First-principles data

Within binary-encounter-Bethe (BEB) theory on G0W0 levels//ωB97X-D3(BJ), gaseous ScCl3(NCMe) (name: (acetonitrile)trichloroscandium) (remark: not checked against measurements) is found to have a ⟨σ_ion v⟩ for Maxwellian electrons at kT_e = 2 eV of 4.8e-16 m³/s, a ⟨σ_ion v⟩ for Maxwellian electrons at kT_e = 3 eV of 4.3e-15 m³/s, a ⟨σ_ion v⟩ for Maxwellian electrons at kT_e = 5 eV of 2.9e-14 m³/s and a ⟨σ_ion v⟩ for Maxwellian electrons at kT_e = 10 eV of 1.5e-13 m³/s.
Within r2SCAN+rVV10//rev-vdW-DF2, SiH₃CH₃ on Ti-covered, Si-terminated TiSi₂(111) (C54 phase, Ti coverage 17.6 nm⁻²) (surface cell area 1.36 nm²) (remark: the same calculation in rev-vdW-DF2 missed its lab check on clean surfaces; the program warned about an electronic state; an adsorbed state may be short-lived; it may split as it lands) is found to have an adsorption energy E_ads (negative = bound) of -2.35 eV.
Within DD-RSH-CAM, a Sr-on-Al substitution (SrAl) in monoclinic ordered In₀.₁₂₅Al₀.₈₇₅N in Cm (chemically ordered alloy, 2a site, 4 N neighbors, mean bond length 1.91 Å) (remark: a charge may not be stable; this method missed its lab check on levels) is found to have a PL band width W(300 K) for electron capture by the 0 state of 0.58 eV.
Within GGA-PBEsol, perovskite BaTiO3 with 1 Bi for Ba and 1 Li for Ba in 8 formula units (lowest arrangement found, stress-free, space group P4mm, pseudocubic axes a ≤ b ≤ c, single domain at 0 K and fixed strain) (remark: the same calculation in r2SCAN+rVV10 missed its lab check; the cell is polar, so this may be a frozen ferroelectric's response) is found to have a b-axis relative permittivity between −1 and +1 MV/cm of 110, an induced dielectric polarization P_ind (E ∥ b, 1 MV/cm) of 9.69 μC cm⁻² and a Wst (1 MV/cm, E ∥ b) of 4.14 J/cm³.
a bilayer of GaSe-type GaInS2 (S-Ga-In-S from the bottom) on GaSe-type GaInS2 (S-In-Ga-S from the bottom) sliding from AbbA BaaB to AbbA CbbC stacking (anion positions in capital letters, lowest atomic plane first) was studied in rev-vdW-DF2 (remark: not checked against measurements; this method probably binds layers somewhat too strongly), where its interlayer binding energy (in AbbA CbbC stacking) equals 15.80 meV/Å², its energy barrier for layer sliding from AbbA CbbC stacking equals 19.16 meV per unit cell, its sliding barrier per area (out of AbbA CbbC stacking) equals 1.587 meV/Å² and its sliding barrier out of AbbA BaaB stacking equals 14.25 meV per unit cell.
SiIOC(CH3)(CHC(CH3)(O)) adsorbed on Ni/Si-terminated NiSi(010) (axes b < a < c) was studied in rev-vdW-DF2, where its net charge of the adsorbed species by Bader analysis equals -1.84 e, its work function change upon adsorption at one adsorbate per 1.16 nm² equals -0.40 eV and its highest harmonic wavenumber of the adsorbate equals 3034 1/cm.
An H atom (of a hydroxyl; nearest O at 1.010 and 1.49 Å; its O has Zn at 2.00 Å (which has 4 O), In at 2.16 Å (6 O), In at 2.29 Å (5 O)) at interstitial H (charge -1; as a hydroxyl; nearest metals Zn at 2.5 Å, Zn at 2.6 Å, Zn at 2.6 Å, Ga at 2.7 Å and In at 2.7 Å) in amorphous 2:1:3 indium-gallium-zinc oxide was studied in LAK on r2SCAN geometries (remark: such values missed their lab check, which had only other elements; a learned potential made the glass; it may ionize in a larger cell; metals trap two of the electrons, and in HSE06 such forms are almost never as stable as charge +1), where its ²H quadrupole coupling C_Q (eQV_zz/h) equals 0.166 MHz and its quadrupolar asymmetry parameter ηQ equals 0.01.
A C-on-Al substitution (CAl) in 2H-aluminum nitride (M_tot = 1 μ_B at q = 0, M_tot = 0 μ_B at q = -1) was studied in HSE06 + one-dimensional multiphonon theory (remark: such values missed their lab check badly, and real capture can be far faster), where its σn(T = 300 K) for direct multiphonon capture of an electron at a defect of charge 0 equals 5.7e-15 cm², its σn(T = 150 K) for direct multiphonon capture of an electron at a defect of charge 0 equals 8.7e-15 cm², its σn(T = 450 K) for direct multiphonon capture of an electron at a defect of charge 0 equals 4.3e-15 cm², its Cn (300 K, direct multiphonon capture, defect charge q = 0 before capture) equals 1.2e-07 cm³/s and its activation energy of the electron capture cross-section near 300 K, charge state 0 equals -0.02 eV.
The reaction OH* + NH3 → NH2* + H2O (surface group's replacement) on a-InGaZnO₄ at a surface coverage of 6.9 OH/nm² (1.16 nm² supercell) was studied in r2SCAN+rVV10 (remark: one patch of a glass that a learned potential made), where its zero-point correction to the barrier height measured from the adsorbed reactants equals 0.00 eV, its zero-point correction to ETS − E(separated reactants) equals 0.12 eV, its zero-point energy correction to the adsorption energy before reaction equals 0.12 eV and its ΔE_ZPE of reaction, separated products minus separated reactants equals -0.04 eV.
Within HSE, an Ir-on-Ti substitution (IrTi) in tausonite (STO) (remark: a charge may not be stable) is found to have an emission linewidth at 300 K for hole capture by the 0 charge state of 0.64 eV.
HfO₂:(Al,H) in the polar Pca2₁ phase, 6.25% cation-site Al and 3.12% anion-site H (no applied stress, Hf₃₀Al₂O₆₂H₂ quasirandom supercell (one configuration), homogeneous reversal via polar-spacer layer interchange) was studied in r2SCAN+rVV10 (remark: not checked against measurements), where its energy of the switched state referenced to the as-built state, dopants staying on the same sites equals 37.9 meV per formula unit and its spontaneous polarization Ps (half the switched charge along c) equals 47.7 μC cm⁻².
Within transition-state theory on RPBE with PBEsol's prefactor, a lone Nb adatom at a step of Rh(100) whose edge runs along a close-packed row (remark: the same calculation in r2SCAN+rVV10 missed its lab check on barriers) is found to have an intralayer hop rate per path on the terrace, 25 °C of 2.7e-06 s⁻¹, an intralayer hop rate per path on the terrace, 100 °C of 0.011 s⁻¹, an intralayer hop rate per path on the terrace, 250 °C of 140 s⁻¹ and an intralayer hop rate per path on the terrace, 400 °C of 27000 s⁻¹.